formula  space group  functional  E_f [eV atom⁻¹]
AtCa2N  P63/mmc  r²SCAN  -1.23
NaTlTiF6 (sodium thallium titanium fluoride)  P312  r²SCAN  -3.21
intermetallic Y2NiAg  Amm2  r²SCAN  -0.29
K3TlF6 (potassium thallium fluoride)  P21/c  r²SCAN  -2.66
Rb2PuCl6 (rubidium plutonium chloride)  Cmc21  r²SCAN+U  -2.20
GeLa2Se  C2/c  r²SCAN+rVV10  -1.69
InSnSb (indium tin antimonide)  R3m  r²SCAN+rVV10  0.00
Am2N4P  Pnma  r²SCAN  -1.09
Mg5SnBr12  C2/m  r²SCAN+rVV10  -1.54
La4Os6O19 (lanthanum osmium oxide)  I23  r²SCAN  -2.09
intermetallic Y8NiPd2  C2/m  r²SCAN  -0.35
C2SSbV4  P-6m2  r²SCAN  -0.61
As2HfSb2Zr3  P3m1  r²SCAN  -1.08
intermetallic Ni2RhPt6  C2/m  r²SCAN  -0.08
fergusonite-type EuNbO4  -  r²SCAN  -3.16
intermetallic BaCa2Zn  P4/mmm  r²SCAN  -0.08
intermetallic Y2RuRhAl  Imm2  r²SCAN  -0.73
intermetallic TiVCrFe  P4mm  r²SCAN  -0.06
K2TlInCl6 (potassium thallium indium chloride)  R3  r²SCAN+rVV10  -1.75
intermetallic CaMgGa4  P-6m2  r²SCAN  -0.40
intermetallic TiTaMoCo  F-43m  r²SCAN  -0.21
Ba3LaInSe6 (barium lanthanum indium selenide)  R-3c  r²SCAN+rVV10  -2.04
Ca3CuNi2(PO4)4  C2/c  r²SCAN+U  -2.59
intermetallic MgGa5  Cm  r²SCAN  0.05
EuNiGe2  Cmcm  r²SCAN  -0.66
Rb3KTl2Cl6 (rubidium potassium thallium chloride)  C2/m  r²SCAN+rVV10  -1.91
Ge2Ni2ScSi  I4/mmm  r²SCAN  -0.57
Zr4NiSn  P4/mcc  r²SCAN  -0.35
C12H20CoN2O12  P-1  r²SCAN+U+rVV10  -0.62
Mg7In2  P-31m  r²SCAN  -0.05
Ba2Au2AsP  P-6m2  r²SCAN+rVV10  -1.05
Ag2CrF7 (silver chromium fluoride)  C2/c  r²SCAN+U  -1.92